First-principles data

At the r2SCAN+rVV10 level, TaRbOBr2Cl2 (No. 5) shows a field gradient Vzz (Br) of 20.4 ×10²¹ V/m², a field gradient's asymmetry (Br) of 0.40, a quadrupole coupling size (Br) of 153 MHz, a highest NQR line (Br) of 78.2 MHz, a field gradient Vzz (Cl) of 9.25 ×10²¹ V/m² and a field gradient's asymmetry (Cl) of 0.36.

According to r2SCAN, Co2FeAl (P4/mmm) has a field gradient Vzz (Co) of -1.41 ×10²¹ V/m², a field gradient's asymmetry (Co) of 0.00, a quadrupole coupling size (Co) of 14.3 MHz, a highest NQR line (Co) of 3.07 MHz, a field gradient Vzz (Fe) of 1.00 ×10²¹ V/m² and a field gradient's asymmetry (Fe) of 0.00.

At the r2SCAN+rVV10 level, Cs2TeBr4Cl2 (No. 139) shows a field gradient Vzz (Br) of 36.3 ×10²¹ V/m², a field gradient's asymmetry (Br) of 0.02, a quadrupole coupling size (Br) of 271 MHz, a highest NQR line (Br) of 136 MHz, a field gradient Vzz (Cl) of 16.2 ×10²¹ V/m² and a field gradient's asymmetry (Cl) of 0.00.

At the r2SCAN level, RuLaGe (No. 139) shows a field gradient Vzz (La) of -1.09 ×10²¹ V/m², a field gradient's asymmetry (La) of 0.00, a quadrupole coupling size (La) of 5.44 MHz, a highest NQR line (La) of 1.17 MHz, a field gradient Vzz (Ru) of -2.91 ×10²¹ V/m² and a field gradient's asymmetry (Ru) of 0.02.